the 180° domain wall on (100) in polar orthorhombic (Pca21) HfO2 (with the tetragonal pattern kept and the polar layers in register) was studied in r2SCAN+rVV10, where its average hafnium bond length within a domain equals 2.143 Å, its average bond length of Hf at the domain wall equals 2.138 Å and its mean bond length of Hf at the moving wall's transition state equals 2.148 Å.

Within r2SCAN+rVV10, the 180° domain wall on (100) in polar orthorhombic (Pca21) Hf0.5Zr0.5O2 (with the tetragonal pattern kept and the polar layers in register, cations ordered in planes that alternate along b) is found to have an average hafnium bond length within a domain of 2.144 Å, an average zirconium bond length within a domain of 2.160 Å, an average bond length of Hf at the domain wall of 2.140 Å, an average bond length of Zr at the domain wall of 2.155 Å, a mean bond length of Zr at the moving wall's transition state of 2.152 Å and a mean bond length of Hf at the moving wall's transition state of 2.163 Å.